{"formula": "HgNi3O4", "sg": "P-3m1, trigonal", "case": "start: HSE06", "xc": "G₀W₀@HSE06", "bandgap from single-shot GW on top of HSE06 [eV]": 1.84, "smallest direct QP gap between same-spin bands from one-shot GW on HSE06 [eV]": 2.12, "spin splitting of the conduction band edge (HSE06+G0W0) [eV]": 0.00, "splitting between majority- and minority-spin valence band edges in HSE06-based G0W0 [eV]": 0.00}
{"formula": "Fe3Mo2O12Ta2", "sg": "P1, triclinic", "case": "start: HSE06", "xc": "G₀W₀@HSE06", "bandgap from single-shot GW on top of HSE06 [eV]": 1.66, "smallest direct QP gap between same-spin bands from one-shot GW on HSE06 [eV]": 1.73, "spin splitting of the conduction band edge (HSE06+G0W0) [eV]": 0.82, "splitting between majority- and minority-spin valence band edges in HSE06-based G0W0 [eV]": 2.11}
{"formula": "CdNi3O8Xe", "sg": "R-3m, rhombohedral", "case": "start: HSE06", "xc": "G₀W₀@HSE06", "bandgap from single-shot GW on top of HSE06 [eV]": 3.34, "smallest direct QP gap between same-spin bands from one-shot GW on HSE06 [eV]": 3.35, "spin splitting of the conduction band edge (HSE06+G0W0) [eV]": 0.00, "splitting between majority- and minority-spin valence band edges in HSE06-based G0W0 [eV]": 0.00}
{"formula": "CuF8Mo2", "sg": "P2/m, monoclinic", "case": "start: HSE06", "xc": "G₀W₀@HSE06", "bandgap from single-shot GW on top of HSE06 [eV]": 4.68, "smallest direct QP gap between same-spin bands from one-shot GW on HSE06 [eV]": 4.80, "spin splitting of the conduction band edge (HSE06+G0W0) [eV]": 1.04, "splitting between majority- and minority-spin valence band edges in HSE06-based G0W0 [eV]": 2.73}
{"formula": "NiN2O2F4", "sg": "P-1", "case": "start: HSE06", "xc": "G₀W₀@HSE06", "bandgap from single-shot GW on top of HSE06 [eV]": 3.96, "smallest direct QP gap between same-spin bands from one-shot GW on HSE06 [eV]": 3.96, "spin splitting of the conduction band edge (HSE06+G0W0) [eV]": 0.00, "splitting between majority- and minority-spin valence band edges in HSE06-based G0W0 [eV]": 0.00}
{"formula": "Li2MgIn2VO6", "sg": "C2/m", "case": "start: HSE06", "xc": "G₀W₀@HSE06", "bandgap from single-shot GW on top of HSE06 [eV]": 2.22, "smallest direct QP gap between same-spin bands from one-shot GW on HSE06 [eV]": 2.29, "spin splitting of the conduction band edge (HSE06+G0W0) [eV]": 0.00, "splitting between majority- and minority-spin valence band edges in HSE06-based G0W0 [eV]": 0.00}
{"formula": "GeVO3", "sg": "R-3", "case": "start: HSE06", "xc": "G₀W₀@HSE06", "bandgap from single-shot GW on top of HSE06 [eV]": 3.08, "smallest direct QP gap between same-spin bands from one-shot GW on HSE06 [eV]": 3.23, "spin splitting of the conduction band edge (HSE06+G0W0) [eV]": 0.00, "splitting between majority- and minority-spin valence band edges in HSE06-based G0W0 [eV]": 0.00}
{"formula": "CdCuO2", "sg": "P21/c, monoclinic", "case": "start: HSE06", "xc": "G₀W₀@HSE06", "bandgap from single-shot GW on top of HSE06 [eV]": 2.01, "smallest direct QP gap between same-spin bands from one-shot GW on HSE06 [eV]": 2.02, "spin splitting of the conduction band edge (HSE06+G0W0) [eV]": 0.00, "splitting between majority- and minority-spin valence band edges in HSE06-based G0W0 [eV]": 0.46}
{"formula": "Ge2MgO6V", "sg": "R-3, rhombohedral", "case": "start: HSE06", "xc": "G₀W₀@HSE06", "bandgap from single-shot GW on top of HSE06 [eV]": 3.25, "smallest direct QP gap between same-spin bands from one-shot GW on HSE06 [eV]": 3.25, "spin splitting of the conduction band edge (HSE06+G0W0) [eV]": 0.00, "splitting between majority- and minority-spin valence band edges in HSE06-based G0W0 [eV]": 0.00}
{"formula": "Co2MnO3", "sg": "Imm2", "case": "start: HSE06", "xc": "G₀W₀@HSE06", "bandgap from single-shot GW on top of HSE06 [eV]": 2.19, "smallest direct QP gap between same-spin bands from one-shot GW on HSE06 [eV]": 2.24, "spin splitting of the conduction band edge (HSE06+G0W0) [eV]": 0.00, "splitting between majority- and minority-spin valence band edges in HSE06-based G0W0 [eV]": 0.78}
{"formula": "H2K2N2Ni", "sg": "C2/m, monoclinic", "case": "start: HSE06", "xc": "G₀W₀@HSE06", "bandgap from single-shot GW on top of HSE06 [eV]": 3.95, "smallest direct QP gap between same-spin bands from one-shot GW on HSE06 [eV]": 3.96, "spin splitting of the conduction band edge (HSE06+G0W0) [eV]": 0.00, "splitting between majority- and minority-spin valence band edges in HSE06-based G0W0 [eV]": 0.00}
{"formula": "CuMoF5", "sg": "P-1", "case": "start: HSE06", "xc": "G₀W₀@HSE06", "bandgap from single-shot GW on top of HSE06 [eV]": 3.79, "smallest direct QP gap between same-spin bands from one-shot GW on HSE06 [eV]": 3.80, "spin splitting of the conduction band edge (HSE06+G0W0) [eV]": 0.00, "splitting between majority- and minority-spin valence band edges in HSE06-based G0W0 [eV]": 0.00}
{"formula": "Cu2MnO6SnZn2", "sg": "Pm, monoclinic", "case": "start: HSE06", "xc": "G₀W₀@HSE06", "bandgap from single-shot GW on top of HSE06 [eV]": 2.37, "smallest direct QP gap between same-spin bands from one-shot GW on HSE06 [eV]": 2.47, "spin splitting of the conduction band edge (HSE06+G0W0) [eV]": 0.00, "splitting between majority- and minority-spin valence band edges in HSE06-based G0W0 [eV]": 0.00}
{"formula": "As2CuO6", "sg": "C2/m, monoclinic", "case": "start: HSE06", "xc": "G₀W₀@HSE06", "bandgap from single-shot GW on top of HSE06 [eV]": 5.05, "smallest direct QP gap between same-spin bands from one-shot GW on HSE06 [eV]": 5.14, "spin splitting of the conduction band edge (HSE06+G0W0) [eV]": 0.00, "splitting between majority- and minority-spin valence band edges in HSE06-based G0W0 [eV]": 0.00}
{"formula": "CdInMoO6Sn", "sg": "R3, rhombohedral", "case": "start: HSE06", "xc": "G₀W₀@HSE06", "bandgap from single-shot GW on top of HSE06 [eV]": 1.61, "smallest direct QP gap between same-spin bands from one-shot GW on HSE06 [eV]": 1.72, "spin splitting of the conduction band edge (HSE06+G0W0) [eV]": 0.00, "splitting between majority- and minority-spin valence band edges in HSE06-based G0W0 [eV]": 0.00}
{"formula": "FeAl2VO6", "sg": "R3", "case": "start: HSE06", "xc": "G₀W₀@HSE06", "bandgap from single-shot GW on top of HSE06 [eV]": 2.73, "smallest direct QP gap between same-spin bands from one-shot GW on HSE06 [eV]": 2.80, "spin splitting of the conduction band edge (HSE06+G0W0) [eV]": 1.89, "splitting between majority- and minority-spin valence band edges in HSE06-based G0W0 [eV]": 1.79}
{"formula": "Cd4CuO5", "sg": "P-1, triclinic", "case": "start: HSE06", "xc": "G₀W₀@HSE06", "bandgap from single-shot GW on top of HSE06 [eV]": 1.74, "smallest direct QP gap between same-spin bands from one-shot GW on HSE06 [eV]": 1.78, "spin splitting of the conduction band edge (HSE06+G0W0) [eV]": 0.00, "splitting between majority- and minority-spin valence band edges in HSE06-based G0W0 [eV]": 0.00}
{"formula": "VSbO4", "sg": "I41md", "case": "start: HSE06", "xc": "G₀W₀@HSE06", "bandgap from single-shot GW on top of HSE06 [eV]": 2.16, "smallest direct QP gap between same-spin bands from one-shot GW on HSE06 [eV]": 2.77, "spin splitting of the conduction band edge (HSE06+G0W0) [eV]": 0.27, "splitting between majority- and minority-spin valence band edges in HSE06-based G0W0 [eV]": 2.14}
{"formula": "CuHgO2", "sg": "C2/m", "case": "start: HSE06", "xc": "G₀W₀@HSE06", "bandgap from single-shot GW on top of HSE06 [eV]": 2.69, "smallest direct QP gap between same-spin bands from one-shot GW on HSE06 [eV]": 2.72, "spin splitting of the conduction band edge (HSE06+G0W0) [eV]": 0.00, "splitting between majority- and minority-spin valence band edges in HSE06-based G0W0 [eV]": 0.00}
{"formula": "Fe2CrVO6", "sg": "R3", "case": "start: HSE06", "xc": "G₀W₀@HSE06", "bandgap from single-shot GW on top of HSE06 [eV]": 2.17, "smallest direct QP gap between same-spin bands from one-shot GW on HSE06 [eV]": 2.23, "spin splitting of the conduction band edge (HSE06+G0W0) [eV]": 1.83, "splitting between majority- and minority-spin valence band edges in HSE06-based G0W0 [eV]": 1.80}
{"formula": "Cu2MgO4", "sg": "Fd-3m", "case": "start: HSE06", "xc": "G₀W₀@HSE06", "bandgap from single-shot GW on top of HSE06 [eV]": 2.59, "smallest direct QP gap between same-spin bands from one-shot GW on HSE06 [eV]": 3.13, "spin splitting of the conduction band edge (HSE06+G0W0) [eV]": 3.31, "splitting between majority- and minority-spin valence band edges in HSE06-based G0W0 [eV]": 0.22}
{"formula": "Li7Nb2O9", "sg": "P-1, triclinic", "case": "start: HSE06", "xc": "G₀W₀@HSE06", "bandgap from single-shot GW on top of HSE06 [eV]": 4.14, "smallest direct QP gap between same-spin bands from one-shot GW on HSE06 [eV]": 4.15, "spin splitting of the conduction band edge (HSE06+G0W0) [eV]": 2.55, "splitting between majority- and minority-spin valence band edges in HSE06-based G0W0 [eV]": 0.06}
{"formula": "C2CuMnO6", "sg": "P-1, triclinic", "case": "start: HSE06", "xc": "G₀W₀@HSE06", "bandgap from single-shot GW on top of HSE06 [eV]": 4.34, "smallest direct QP gap between same-spin bands from one-shot GW on HSE06 [eV]": 4.39, "spin splitting of the conduction band edge (HSE06+G0W0) [eV]": 2.56, "splitting between majority- and minority-spin valence band edges in HSE06-based G0W0 [eV]": 1.07}
{"formula": "CuLiO2", "sg": "Fd-3m, cubic", "case": "start: HSE06", "xc": "G₀W₀@HSE06", "bandgap from single-shot GW on top of HSE06 [eV]": 2.69, "smallest direct QP gap between same-spin bands from one-shot GW on HSE06 [eV]": 3.05, "spin splitting of the conduction band edge (HSE06+G0W0) [eV]": 4.13, "splitting between majority- and minority-spin valence band edges in HSE06-based G0W0 [eV]": 0.05}
{"formula": "Ag2CCrF6O2", "sg": "P-1, triclinic", "case": "start: HSE06", "xc": "G₀W₀@HSE06", "bandgap from single-shot GW on top of HSE06 [eV]": 3.35, "smallest direct QP gap between same-spin bands from one-shot GW on HSE06 [eV]": 3.46, "spin splitting of the conduction band edge (HSE06+G0W0) [eV]": 1.55, "splitting between majority- and minority-spin valence band edges in HSE06-based G0W0 [eV]": 0.05}